Computed values

## a-InGaZnO4 model prepared by cooling at 270 K/ps, Zn atom (bonded to 3 O at 1.90 to 1.97 Å), defect-free quenched configuration #8
HSE06 on r2SCAN geometries results
remark: such values missed their lab check; a learned potential made the glass
⁶⁷Zn quadrupole coupling constant (C_Q): 46.4 MHz

## COOH(ads) on Mo(110) precovered with cyclopentadienyl (Cp) groups at 2.3 per nm², slab area 1.75 × 10⁻¹⁴ cm² per cell
rev-vdW-DF2 results
Bader charge on the adsorbate (net): -1.01 e
work function change upon adsorption, ΔΦ: 0.22 eV
largest harmonic frequency of the adsorbed species: 3466 cm^-1

## a-SiO2 with a surface OH coverage of 4.1 per nm², MoO2Cl2 adsorbed on a full inhibitor layer of acetylacetone (enol) (bound by Hacac → C5H7O2* + H*; 0.7 per nm²), surface cell area 1.45 nm², p = 10 Pa
transition-state theory on r2SCAN+rVV10 results
remark: not checked against measurements; one patch of a glass that a learned potential made; the slab has a lower form; with estimated vibrations
log₁₀ of the equilibrium fractional surface coverage of the undissociated molecule at 400 °C, reactions excluded: -6.4

## clean (0001) surface of ruthenium, C atom (in C14H17Ru; bonded to H, 2 C and Ru; one of 5 alike) of the adsorbed product of the step Ru(EtCp)2 → C14H17Ru* + H* (Ru(EtCp)2 dissociates at a C-H bond of an ethyl's CH3), surface coverage 0.99 nm⁻²
PBEsol ΔSCF on r2SCAN+rVV10 geometries results
remark: its lab check passed, but had no case like this; the product may have lower forms; the hole is probably overscreened in this small cell; a charge-transfer final state, so the main line may lie higher
carbon 1s electron binding energy below the Fermi level after calibration against a single experimental peak: 285.35 eV